First-principles data

According to PET-OMAD-S (machine-learned potential), Ga3BN4 (P-43m) has a ΔH_mix relative to BN (F-43m) and GaN (F-43m) of 192.6 meV per atom.